DFT (r2SCAN) gives tetragonal BaNiRhSn₂ [I-4m2, #119] a minimum nickel–tin bond distance d_min of 2.58 Å, a minimum rhodium–tin bond distance d_min of 2.58 Å and a minimum barium–tin bond distance d_min of 3.66 Å.
r²SCAN+rVV10 predicts that monoclinic ordered RbLiPSe₃ [C2/m, #12] has a minimum phosphorus–selenium bond distance d_min of 2.19 Å, a minimum lithium–selenium bond distance d_min of 2.59 Å and a minimum rubidium–selenium bond distance d_min of 3.51 Å.
r²SCAN+rVV10 predicts that cubic CmAs [Fm-3m, #225] has a Cm–As nearest-neighbor distance of 2.95 Å.
DFT (r2SCAN) gives trigonal NaDy(SO₄)₂·H₂O [P3₁21, #152] a minimum hydrogen–oxygen bond distance d_min of 0.96 Å, a minimum sulfur–oxygen bond distance d_min of 1.47 Å, a minimum dysprosium–oxygen bond distance d_min of 2.36 Å and a minimum sodium–oxygen bond distance d_min of 2.36 Å.
DFT (r2SCAN) gives triclinic WRh₄Pt₄ [P1, #1] a minimum tungsten–rhodium bond distance d_min of 2.65 Å and a minimum rhodium–platinum bond distance d_min of 2.67 Å.
DFT (r2SCAN) predicts that tetragonal PdPtCu [I4mm, #107] has a minimum palladium–copper bond distance d_min of 2.63 Å and a minimum platinum–copper bond distance d_min of 2.63 Å.
DFT (r2SCAN) predicts that cubic WRu₂Be [Fm-3m, #225] has a minimum ruthenium–beryllium bond distance d_min of 2.57 Å and a minimum tungsten–ruthenium bond distance d_min of 2.57 Å.
DFT (r2SCAN) predicts that orthorhombic ScHf₃Ru₄ [Pmmm, #47] has a minimum hafnium–ruthenium bond distance d_min of 2.76 Å and a minimum scandium–ruthenium bond distance d_min of 2.79 Å.
DFT (r2SCAN) predicts that rhombohedral GdSc(BO₃)₂ [R-3, #148] has a minimum boron–oxygen bond distance d_min of 1.38 Å, a minimum scandium–oxygen bond distance d_min of 2.12 Å and a minimum gadolinium–oxygen bond distance d_min of 2.34 Å.
r²SCAN+rVV10 gives rhombohedral CrHf₃S₈ [R-3m, #166] a minimum chromium–sulfur bond distance d_min of 2.43 Å and a minimum hafnium–sulfur bond distance d_min of 2.53 Å.
r²SCAN+rVV10 predicts that tetragonal Sr₈As₅Cl [I-4, #82] has a minimum strontium–arsenic bond distance d_min of 3.05 Å and a minimum strontium–chlorine bond distance d_min of 3.18 Å.
DFT (r2SCAN) predicts that orthorhombic NbCo₂P [Pnma, #62] has a minimum cobalt–phosphorus bond distance d_min of 2.21 Å and a minimum niobium–phosphorus bond distance d_min of 2.47 Å.
DFT (r2SCAN) gives monoclinic Na₂CaZrO₄ [P2/m, #10] a minimum zirconium–oxygen bond distance d_min of 2.08 Å, a minimum calcium–oxygen bond distance d_min of 2.31 Å and a minimum sodium–oxygen bond distance d_min of 2.40 Å.
DFT (r2SCAN) predicts that monoclinic TlMgRuF₆ [Cm, #8] has a minimum magnesium–fluorine bond distance d_min of 1.94 Å, a minimum ruthenium–fluorine bond distance d_min of 1.97 Å and a minimum thallium–fluorine bond distance d_min of 2.78 Å.
DFT (r2SCAN) predicts that monoclinic Fe₂AsSe₃ [Pm, #6] has a minimum iron–arsenic bond distance d_min of 2.33 Å and a minimum iron–selenium bond distance d_min of 2.36 Å.
DFT (r2SCAN) predicts that TiTa2NbB4 [Pmm2] has a closest B–B contact distance of 1.86 Å, a minimum titanium–boron bond distance d_min of 2.38 Å, a minimum niobium–boron bond distance d_min of 2.39 Å and a minimum tantalum–boron bond distance d_min of 2.39 Å.
DFT (r2SCAN) gives BaZn2 [C2/c] a closest Zn–Zn contact distance of 2.70 Å and a minimum barium–zinc bond distance d_min of 3.30 Å.
DFT (r2SCAN) predicts that hexagonal Ni₂Ga [P6₃/mmc, #194] has a minimum nickel–gallium bond distance d_min of 2.31 Å and a closest Ni–Ni contact distance of 2.48 Å.
r²SCAN+rVV10 predicts that monoclinic NaOsBr₅ [C2/c, #15] has a minimum osmium–bromine bond distance d_min of 2.48 Å and a minimum sodium–bromine bond distance d_min of 2.93 Å.
DFT (r2SCAN) predicts that tetragonal Ag₈Al [I4/mmm, #139] has a closest Ag–Ag contact distance of 2.83 Å and a minimum silver–aluminum bond distance d_min of 2.86 Å.
DFT (r2SCAN) predicts that tetragonal Ba₆CaMg [I4/mmm, #139] has a minimum barium–calcium bond distance d_min of 3.94 Å, a minimum barium–magnesium bond distance d_min of 3.94 Å and a closest Ba–Ba contact distance of 4.48 Å.
r²SCAN+rVV10 predicts that triclinic C₁₈H₂₈Br₂ [P-1, #2] has a minimum carbon–hydrogen bond distance d_min of 1.08 Å, a closest C–C contact distance of 1.39 Å and a minimum carbon–bromine bond distance d_min of 1.90 Å.
DFT (r2SCAN) gives cubic Ho₄RhCd [F-43m, #216] a minimum holmium–rhodium bond distance d_min of 2.78 Å, a closest Cd–Cd contact distance of 3.07 Å and a minimum holmium–cadmium bond distance d_min of 3.23 Å.
r²SCAN+rVV10 gives NaUNpS4 [Imma] a minimum uranium–sulfur bond distance d_min of 2.70 Å, a minimum sodium–sulfur bond distance d_min of 2.75 Å and a minimum neptunium–sulfur bond distance d_min of 2.79 Å.
r²SCAN+rVV10 predicts that trigonal NaBaTbCl₆ [P-31c, #163] has a minimum terbium–chlorine bond distance d_min of 2.65 Å, a minimum sodium–chlorine bond distance d_min of 2.75 Å and a minimum barium–chlorine bond distance d_min of 3.07 Å.
DFT (r2SCAN) predicts that hexagonal FePd₅ [P-62m, #189] has a closest Pd–Pd contact distance of 2.71 Å and a minimum iron–palladium bond distance d_min of 2.73 Å.
r²SCAN+U gives Ba4Y2Cu6NiO15 [Cm] a minimum copper–oxygen bond distance d_min of 1.82 Å, a minimum nickel–oxygen bond distance d_min of 1.92 Å, a minimum yttrium–oxygen bond distance d_min of 2.38 Å and a minimum barium–oxygen bond distance d_min of 2.73 Å.
DFT (r2SCAN) gives cubic CrMnIrSi [F-43m, #216] a minimum chromium–manganese bond distance d_min of 2.55 Å, a minimum chromium–silicon bond distance d_min of 2.55 Å and a minimum manganese–iridium bond distance d_min of 2.55 Å.
DFT (r2SCAN) predicts that tetragonal Sr₂Sc₂O₅ [P4/mmm, #123] has a minimum scandium–oxygen bond distance d_min of 1.95 Å and a minimum strontium–oxygen bond distance d_min of 2.61 Å.
DFT (r2SCAN) predicts that monoclinic Mg₂CuAgBi₂ [Pm, #6] has a minimum copper–bismuth bond distance d_min of 2.74 Å, a minimum magnesium–copper bond distance d_min of 2.77 Å, a minimum magnesium–silver bond distance d_min of 2.82 Å and a minimum silver–bismuth bond distance d_min of 2.86 Å.
r²SCAN+U predicts that CoMnIO6 [P-31c] has a minimum iodine–oxygen bond distance d_min of 1.89 Å, a minimum cobalt–oxygen bond distance d_min of 1.90 Å and a minimum manganese–oxygen bond distance d_min of 2.20 Å.
r²SCAN+rVV10 predicts that tetragonal ZrBi₂ [I4/mcm, #140] has a closest Bi–Bi contact distance of 3.05 Å and a minimum zirconium–bismuth bond distance d_min of 3.12 Å.